Computed values

| formula | symmetry | system | method | mean atomic volume [A^3/atom] |
|---|---|---|---|---|
| SnTe₄Zr | Cmc2₁ | +2.25% uniaxial strain along [010] | PET-OMat-S+D3(BJ) (machine-learned potential) | 30.6 |
| HfW2S8 | P-3m1 | - | rev-vdW-DF2 | 25.1 |
| HfTaV2O6 | R3 | at 5 GPa | r2SCAN | 11.1 |
| Mo₄N₄V | I4/m | - | r2SCAN | 10.4 |